First-principles data

formula	symmetry	method	theoretical band gap Eg [eV]
rhombohedral BiSbTe3	R3m	hybrid DFT (HSE06)	0.65
orthorhombic GaNb3O9	Pmma	hybrid DFT (HSE06)	3.71
Sr2Bi2Te5	P-3m1	hybrid DFT (HSE06)	1.09
trigonal dipotassium sulfite (K2SO3)	P-3m1	hybrid DFT (HSE06)	6.40
pyrite-type magnesium ditelluride	-	hybrid DFT (HSE06)	1.82
D022 TaNi3	I4/mmm	DFT (r2SCAN)	0.00
orthorhombic Mg2CoGa3	Cmcm	DFT (r2SCAN)	0.00
Cu(NH3)Cl	I213	hybrid DFT (HSE06)	3.66
cubic CoBe2	Fd-3m	DFT (r2SCAN)	0.00
rhombohedral HgSbP	R3m	rev-vdW-DF2	0.00
monoclinic Ca2MoO5	C2	r2SCANh	4.22
orthorhombic LiSc3S4	Cmmm	DFT (r2SCAN)	0.00